## HfO2 (space group Pca21), vacancy of Hf, net spin 0 μB at charge -2 and 1 μB at charge -3, in a metastable form at charge -2
HISS results
remark: a lower electronic state was found; one charge is never the lowest (negative U); such values missed their lab check
E$_{rel}$ (q = -2, from the q = -3 geometry): 3.02 eV
E$_{rel}$ (q = -3, from the q = -2 geometry): 5.18 eV